Task: estimate the r2SCAN result for the (102) face of Sc2SbS (Pnma).
Answer: surface energy per unit area 0.95 J m-2

Q: What does PBEsol give for InGeTe (R-3m)?
A: The net magnetic moment μ is 0.00 Bohr magnetons per atom.

Task: estimate the r2SCAN result for weberite-type La3TaO7 (Cmcm).
Answer: net magnetic moment μ 0.00 Bohr magnetons per atom

Task: estimate the r2SCAN result for zinc tantalum oxide (Zn3Ta2O8) (C2/c).
Answer: net magnetic moment μ 0.00 Bohr magnetons per atom

Task: estimate the r2SCAN result for the (302) surface of CaSc2O4 (Pnma).
Answer: surface energy per unit area 1.41 J m-2

Q: What does HSE06 give for Ti3GeO8 (Amm2)?
A: The calculated direct band gap is 3.24 eV and the calculated fundamental gap including spin–orbit effects is 3.24 eV.

Q: What does PBE0 give for InAsO3 (R3m)?
A: The net magnetic moment μ is 0.00 Bohr magnetons per atom.

Task: estimate the DD-r²SCANH with spin-orbit coupling result for CaGe4O9 (C2).
Answer: DD-r²SCANH Eg(min. direct) − Eg(fundamental) 0.00 eV

Q: What does Meep, on r²SCAN+U with the gap of HSE06 give for Cu3Zn(P2O7)2 (P1)?
A: The wire grid polarizer contrast ratio at 193 nm is 2.3 dB and the wire grid polarizer transmission (193 nm) is 79 %.

Q: What does r²SCAN+rVV10 give for the (101) surface of SbSeBr (Pnma)?
A: The surface energy per unit area is 0.20 J m-2.

Task: estimate the r²SCAN+U result for the (2-1-12) surface of Li2BaMnV2O8 (P-3).
Answer: surface energy per unit area 0.81 J m-2

Task: estimate the r²SCAN+U result for copper scandium oxide (Cu2ScO4) (C2/c).
Answer: modulus of rigidity 79 GPa and tensile modulus 207 GPa

Task: estimate the DD-RSH-CAM result for magnesium aluminum sulfide (Mg2Al2S5) (P-3m1).
Answer: calculated bandgap difference (lowest direct − fundamental, DD-RSH-CAM) 0.16 eV

Task: estimate the r²SCAN with the gap of HSE06, with independent particles result for N-niobia.
Answer: maximum principal long-wavelength index of refraction 2.17 and E0 (Wemple-DiDomenico model) 7.1 eV

Task: estimate the r2SCAN result for the (100) face of BaLaMgRuO6 (F-43m) (remark: perhaps lowered by a distortion).
Answer: surface energy per unit area 1.32 J m-2

Task: estimate the HSE06 result for skutterudite Sn3Ir2S3.
Answer: calculated direct band gap 1.37 eV